Task: estimate the DFT (PBEsol) result for a Ti substitutional on Ge (Ti_Ge) in MgGeO3 ilmenite (1 in 8).
Answer: substitution energy -3.8 eV

Q: What does r2SCAN+rVV10 give for tetragonal Mg-Cu-Al compound Mg2CuAl (P4mm, tetragonal)?
A: The density of states within about 0.2 eV of the Fermi level is 0.326 states/eV per atom and the mean Fermi velocity is 10.36 10⁵ m/s.

Q: What does hybrid DFT (HSE06) give for the neutral Pd vacancy (V_Pd) in hexagonal Sc-Pd-In compound Sc3Pd2In3 (P-62m, hexagonal) (24-atom cell)?
A: The density of states within about 0.4 eV of the Fermi level is 0.504 states/eV per atom.

Q: What does rVV10 give for rhombohedral PbBi2Po4 (R-3m, rhombohedral)?
A: The lowest optical phonon at the zone centre (negative if imaginary) is 28.27 cm⁻¹.

Q: What does DFT (r2SCAN) give for the (100) surface plane of monoclinic Ga2AlP3 (gallium aluminum phosphide) (C2, monoclinic) (17.3 Å film)?
A: The ionization potential is 5.7 eV.

Task: estimate the PBEsol+SOC result for the (110) surface plane of cubic TaMn2Si (tantalum manganese silicide) (Fm-3m, cubic) (4.1 Å film).
Answer: net magnetic moment 0.7 μB per atom

Task: estimate the SOGGA result for a B substitutional on O (B_O) in pyrite-type MgO2 (1 in 32).
Answer: net spin moment of the cell 1 μB and largest spin moment on one atom 0.115 μB

Task: estimate the DFT (r2SCAN) result for tetragonal AgLiCdSiS4 (I-4, tetragonal).
Answer: volume 21 Å³ per atom